Simulation summary

| Compound | Symmetry | System | Theory | Theoretical E_gap [eV] | experiment |
|---|---|---|---|---|---|
| YGaTl | P-62m | - | r²SCAN | 0.00 | - |
| TiVO4 | P-421m | - | revPBE | 0.00 | - |
| Au5Sn | R32 | -0.75% biaxial strain in the (0001) plane | r²SCAN | 0.00 | unstrained Au5Sn (R32): band gap = 0 eV (a metal, no gap) |
| LiOH | R3m | -3% uniaxial strain along [0001] | GW (G0W0 from PBE) | 7.76 | - |